Calculated properties

Crystal & Space group & Case & Theory & Remark & Result \\
\hline
orthorhombic strontium magnesium tin germanide Sr$_{2}$Mg$_{4}$Sn$_{3}$Ge & C222 & - & MS-B86bl & - & electronic DOS in a window of about ±0.4 eV centered on the Fermi energy 0.238 states/eV per atom \\
hexagonal tungsten nickel phosphide WNiP & P-62m & - & r2SCAN & - & electronic DOS in a window of about ±0.4 eV centered on the Fermi energy 0.558 states/eV per atom \\
tetragonal Au$_{3}$In$_{4}$Sn$_{2}$ intermetallic & I-4m2 & (100) facet, 7.0 Å film & HSE06 & - & calculated band gap E$_{g}$ 0.00 eV \\
monoclinic titanium nickel silicide Ti$_{3}$Ni$_{2}$Si$_{4}$ & C2/m & Fe incorporated on the Ni sublattice (FeNi), 1 in 8 & optPBE-vdW & doubtful: it includes the strain energy of another functional's geometry & energy of substitution 0.30 eV \\
CrAl$_{3}$ intermetallic & - & thin (0001)-oriented layer, about 9 Å thick, with Zn for the outermost Al & HSE12s & - & electronic DOS in a window of about ±0.2 eV centered on the Fermi energy 0.350 states/eV per atom; spin polarisation near the Fermi level -13.81 %; largest atomic spin magnetic moment 4.138 Bohr magnetons \\
tetragonal Ti$_{3}$Ir$_{4}$In intermetallic & P4/mmm & neutral Ti vacancy defect (VTi) (site 2 of 3), 32-atom cell, from the pure elements & HSE06 & doubtful: it includes the strain energy of another functional's geometry & formation enthalpy 2.16 eV \\
orthorhombic thallium copper hafnium sulfide TlCuHfS$_{3}$ & Cmcm & Br incorporated on the S sublattice (BrS) (3-fold site), 1 in 18 & r2SCAN & doubtful & cell spin magnetic moment 0.332 Bohr magnetons; largest atomic spin magnetic moment 0.057 Bohr magnetons \\
orthorhombic magnesium zinc oxide Mg$_{2}$ZnO$_{3}$(100) surface & Cmc2$_{1}$ & 4.9 Å film & PBEsol & - & calculated E$_{g}$ (direct) 2.312 eV \\
monoclinic Pd$_{3}$AuCu intermetallic & C2/c & (001) facet, 8.9 Å film & PBEsol & - & electronic DOS in a window of about ±0.2 eV centered on the Fermi energy 1.237 states/eV per atom \\
rhombohedral AuCuSn$_{2}$ intermetallic & R-3 & - & HSE06 & - & electronic DOS in a window of about ±0.4 eV centered on the Fermi energy 0.291 states/eV per atom \\
CsCl-type ScCo(110) surface & - & 8.7 Å film & PBEsol & doubtful & surface energy per unit area 1.99 J m-2 \\
trigonal Pd2 Se6 Te1(0001) surface & P-31m & 9.7 Å film & HISS & - & electronic DOS in a window of about ±0.2 eV centered on the Fermi energy 0.226 states/eV per atom \\
tetragonal silver selenide Ag$_{5}$Se$_{4}$ & I4/m & - & vdW-DF-C09 & - & electronic DOS in a window of about ±0.2 eV centered on the Fermi energy 0.480 states/eV per atom \\
monoclinic Cd1 Hg2 Se1 Te2 & C2 & - & PBEsol & - & calculated widest DOS gap near the Fermi level E$_{F}$ 0.586 eV; calculated energy of the lowest unoccupied state relative to the highest occupied state 0.586 eV \\
Y5Ge3O & P63/mcm & Lu substituting for Y (8-fold site), 1 in 20 & r²SCAN+SOC & doubtful: it includes the strain energy of another functional's geometry & energy of substitution 0.04 eV \\
tetragonal TaCoAl$_{5}$ intermetallic & P4/mmm & - & TM & - & electronic DOS in a window of about ±0.4 eV centered on the Fermi energy 0.478 states/eV per atom \\
monoclinic francium zinc telluride Fr$_{2}$Zn$_{2}$Te$_{3}$(010) surface & C2/m & 8.9 Å film & HSE06 & doubtful: the cells may differ in a second way, such as a distortion that only some of them made, so their differences needn't come from the stated change & calculated E$_{g}$ (direct) 2.475 eV \\
PdAu2Cu4Sn5 & P3m1 & neutral Pd-on-Sn antisite (site 5 of 5), 36-atom cell, from the pure elements & r²SCAN+SOC & doubtful: it includes the strain energy of another functional's geometry & formation enthalpy 0.13 eV \\
pyrochlore lutetium stannate & - & Ti incorporated on the Lu sublattice (TiLu), 1 in 8 & r2SCAN & - & cell spin magnetic moment 1 Bohr magnetons; largest atomic spin magnetic moment 0.774 Bohr magnetons \\
orthorhombic C3 Mo1 Si3 Ti8 & Cmcm & far pair & HSE06 & doubtful: it includes the strain energy of another functional's geometry & pair association energy (negative favors association) 0.257 eV \\
orthorhombic Mn$_{2}$PtPd intermetallic & Pmmm & - & PBEsol & not the ground state & atomic volume 14.4 Å3/atom \\
monoclinic Al2 As1 Ga1 In3 N5 & Cm & - & PET-OMat-S (machine-learned potential) & - & bulk modulus B$_{0}$ 113 GPa \\
tetragonal magnesium zirconium antimonide MgZrSb & I4/mmm & - & PBEsol & - & C$_{33}$ 152.3 GPa; C$_{44}$ 28.22 GPa; ν$_{VRH}$ 0.297; isotropic aggregate V$_{P}$ 4.547 km/s; speed of sound (shear waves, polycrystal) 2.444 km/s; θ$_{D}$^el 286.3 K \\
orthorhombic potassium lead tribromide & Cmcm & - & r2SCAN & - & conduction-band effective mass 0.50 m_0 \\
triclinic Mg2 Pb4 S3 Se3 & P1 & Cl incorporated on the S sublattice (ClS) (site 2 of 3), 1 in 6 & r2SCAN & - & a-axis lattice constant 4.064 Å; length of lattice vector b 6.981 Å; c-axis length 11.37 Å; average of the 6 shortest interatomic distances from the doping site 3.112 Å; ΔV$_{atom}$/V$_{atom}$ 0.720 % \\
cubic Ir1 P1 Te1(001) surface & P2$_{1}$3 & 12.0 Å film & HSE06 & - & E$_{vac}$ − E$_{VBM}$ 5.26 eV \\
hexagonal Zr$_{2}$Ga intermetallic & P6$_{3}$/mmc & - & r2SCAN & - & a-axis lattice constant 4.858 Å; c-axis length 5.857 Å \\
monoclinic Ag1 Mg1 O6 Se2 & C2/m & I incorporated on the Se sublattice (ISe), 1 in 6 & HSE06 & - & electronic DOS in a window of about ±0.4 eV centered on the Fermi energy 0.030 states/eV per atom \\
monoclinic Mg$_{2}$Pd$_{2}$Ag$_{3}$Au$_{9}$ intermetallic & C2 & - & PBEsol & - & formation energy from the elements -0.24 eV atom⁻¹ \\
Ba2SiSe4 & P21/m & Sn substituting for Si, 1 in 4 & r2SCAN & - & energy of substitution 0.84 eV \\
NaTaBr6 & C2/m & sheet, 1 layer & rVV10 & - & cleavage energy 0.26 J m-2 \\
tetragonal Bi1 Ca2 K2 Sb1 & P4mm & Ge incorporated on the Bi sublattice (GeBi), 1 in 4 & DD-r²SCANH & - & calculated energy of the lowest unoccupied state relative to the highest occupied state 1.104 eV; cell spin magnetic moment 1 Bohr magnetons; largest atomic spin magnetic moment 0.404 Bohr magnetons \\